Calculations on NaTl₂Pb (Fm3̄m, no. 225) with r²SCAN yield a theoretical energy band gap of 0.00 eV.
With HSE, we obtain for NaCuO (I4/mmm, no. 139) a theoretical energy band gap of 2.69 eV.
With HSE, we obtain for K₂AuAlAs₂ (Pmma, no. 51) a theoretical energy band gap of 0.00 eV.
With HSE, we obtain for Cs₂CdF₄ (I4/mmm, no. 139) a theoretical energy band gap of 6.12 eV.
Experimentally, HfTiO4 (orthorhombic, Pbcn) has an optical gap of 3.42 eV (film, as deposited, indirect allowed transition, XPS Hf:Ti 0.48:0.52, optical absorption). With DD-r2SCANH with spin-orbit coupling, we obtain for HfTiO₄ (I4₁/amd, no. 141) a theoretical energy band gap of 6.10 eV.
With r²SCAN, we obtain for Pr2AlCrO6 (R-3) (remark: 4f levels left out) a theoretical energy band gap of 3.10 eV.
With HSE, we obtain for K₂SO₃ (P3̄m1, no. 164) a theoretical energy band gap of 6.37 eV.
With r²SCAN, we obtain for RaCdSnTe₄ (I4̄, no. 82) a theoretical energy band gap of 0.97 eV.
Calculations on Al(CO₃)(OH) (Cc, no. 9) with HSE yield a theoretical energy band gap of 7.30 eV.
Calculations on CsOsTeO₆ (P4̄m2, no. 115) with r2SCAN+rVV10 yield a theoretical energy band gap of 0.26 eV.
With HSE, we obtain for CsHgSbS₃ (Cmc2₁, no. 36) a theoretical energy band gap of 2.10 eV.
With r²SCAN, we obtain for SrCu₂CoOSe₂ (C2, no. 5) a theoretical energy band gap of 0.62 eV.
Calculations on K2IBr (R-3m) with GGA-PBE yield a theoretical energy band gap of 3.76 eV.
Calculations on ZnBe2N2 (P42/nmc) with HSE yield a theoretical energy band gap of 4.24 eV.
With HSE, we obtain for RbAuS (Cmcm, no. 63) a theoretical energy band gap of 2.91 eV.
With r2SCAN+rVV10, we obtain for NiBi₂ (Pmma, no. 51) a theoretical energy band gap of 0.00 eV.